transition-state theory on optB88-vdW//r2SCAN+rVV10 predicts that the reaction C2H3O2* + H2O → AcOH + OH* at a full inhibitor layer of acetic acid (bound by AcOH + OH* → C2H3O2* + H2O; 0.7 per nm²) on methylated amorphous SiO2 (a model of SiOCH), with 2.8 Si-CH3 and 1.4 OH per nm² (1.45 nm² cell, gas at 10 Pa) (remark: r2SCAN+rVV10 missed its lab check on layers' densities and losses; one patch of a glass that a learned potential made; the slab may have a lower form) has a log10(r_net / s⁻¹) per site at 150 °C, competing reactions neglected of -0.4, a log10(r_net / s⁻¹) per site at 250 °C, competing reactions neglected of -0.4, a log10(r_net / s⁻¹) per site at 350 °C, competing reactions neglected of -0.4 and a log10(r_net / s⁻¹) per site at 450 °C, competing reactions neglected of -0.4.
transition-state theory on r2SCAN+rVV10 predicts that the reaction [C11H19O2]* + HfCl4 → Cl* + [C11H19O2]HfCl3 at a full inhibitor layer of 2,2,6,6-tetramethyl-3,5-heptanedione (enol) (bound by Hthd + NH2* → C11H19O2* + NH3; 1.7 per nm²), less one molecule per cell, on a-Si₃N₄ with an areal density of 4.3 per nm² for NH₂ and 4.3 per nm² for NH (at a gas pressure of 10 Pa, in a 1.16 nm² simulation cell) (remark: not checked against measurements; its edge-sharing tetrahedra may be unusually reactive; one patch of a glass that a learned potential made; the reference layer relaxed to a lower form; the slab has a lower form; with estimated vibrations) has a log10(r_net / s⁻¹) per site at 150 °C, competing reactions neglected of -17.3, a log10(r_net / s⁻¹) per site at 250 °C, competing reactions neglected of -11.5 and a log10(r_net / s⁻¹) per site at 350 °C, competing reactions neglected of -7.6.
transition-state theory on rev-vdW-DF2//r2SCAN+rVV10 gives the reaction [C5HF6O2]* + RuO4 → [C5HF6O2]O2RuO2* at a full inhibitor layer of hexafluoroacetylacetone (enol) (bound by Hhfac → C5HO2F6* + ½ H2; 2.5 per nm²) on bare Ru(0001) (1.57 nm² cell, gas at 10 Pa) (remark: not checked against measurements; the product can fall back, so it assumes a further step that takes 1 s; with estimated vibrations) a log10(r_net / s⁻¹) per site at 150 °C, competing reactions neglected of -12.4, a log10(r_net / s⁻¹) per site at 250 °C, competing reactions neglected of -12.6 and a log10(r_net / s⁻¹) per site at 350 °C, competing reactions neglected of -12.7.
transition-state theory on r2SCAN+rVV10 gives the reaction [C6H5S]* + HfCl4 → Cl* + [C6H5S]HfCl3 at a full inhibitor layer of benzenethiol (bound by PhSH + OH* → C6H5S* + H2O; 4.2 per nm²), less one molecule per cell, on amorphous HfO2 with 6.7 OH per nm² (1.19 nm² cell, gas at 10 Pa) (remark: not checked against measurements; from a constrained structure, not a true saddle; in the adsorbed product the ligand only bridges to the surface; one patch of a glass that a learned potential made; the products lie above the transition state; with estimated vibrations) a log10(r_net / s⁻¹) per site at 150 °C, competing reactions neglected of 3.6, a log10(r_net / s⁻¹) per site at 250 °C, competing reactions neglected of 3.6 and a log10(r_net / s⁻¹) per site at 350 °C, competing reactions neglected of 3.0.
transition-state theory on r2SCAN+rVV10 gives the reaction MoCl5 → MoCl4* + Cl* at a full inhibitor layer of thiophene (bound by thiophene → C4H4S*; 2.7 per nm²), less one molecule per cell, on clean (110) surface of tungsten (at a gas pressure of 10 Pa, in a 1.48 nm² simulation cell) (remark: not checked against measurements; with estimated vibrations) a log10(r_net / s⁻¹) per site at 250 °C, competing reactions neglected of 4.1, a log10(r_net / s⁻¹) per site at 400 °C, competing reactions neglected of 4.1 and a log10(r_net / s⁻¹) per site at 550 °C, competing reactions neglected of 4.0.